- Ti2CuIn (P4/mmm), lattice parameters set to Ti2PdIn values: r2SCAN (remark: doubtful) largest spin moment on one atom 0.866 μB
- orthorhombic perovskite BaTiO3, applied [100]–[001] shear of +3.38%: WC calculated band gap 2.33 eV; vs lab value: unstrained BaTiO3 (tetragonal, P4mm): band gap 3.3 eV
- In2GaAl2N5 (R3m): LDA hole mass (harmonic mean over directions) 0.402 m_e
- LaZrBiO6 (P312): HSE06 lowest optical phonon at the zone centre (negative if imaginary) 85.62 cm⁻¹
- Cd3ZnS4 (P-43m): PBEsol energy of formation -0.66 eV/atom
- Heusler VRu2Si, under 5 GPa: r2SCAN (remark: not the ground state) volume 12.6 Å³/atom
- Ni2CuSn (I-4m2): BEEF-vdW resistivity times mean free path, ρλ (in the basal plane) 7.917 10⁻¹⁶ Ω m², resistivity times mean free path, ρλ (along c) 7.366 10⁻¹⁶ Ω m²
- K2GaO2F (P-3m1): PET-OMat-S (machine-learned potential) lowest optical phonon at the zone centre (negative if imaginary) 84.82 cm⁻¹
- CoMnCr4Se8 (F-43m): mBEEF (remark: not the ground state) net moment 1.43 μB/atom
- VMo2 (I4/mmm): optB88-vdW volume 15.0 Å³/atom
- AlLa2Y (P4/mmm): optB88-vdW density of states within about 0.2 eV of the Fermi level 1.405 states/eV per atom, mean Fermi velocity 2.831 10⁵ m/s
- SnSi7 (Pmm2), lattice parameters set to GeSi7 values: evGW0@r²SCAN calculated smallest direct gap 0.826 eV